Crystal & System & Method & Remark & ΔE$_{ads}$ (negative means binding) [eV] \\
\hline
iPrNH2 adsorbed on hydroxylated α-Al2O3(0001), with 15.3 bridging OH per nm² & coverage 0.73 per nm², intact & HSE06-D3//r2SCAN+rVV10 & not checked against measurements & -0.68 \\